Simulation summary

Q: What does PBEsol give for D019 MoCo3?
A: The net magnetization is 0.2 μ_B/atom.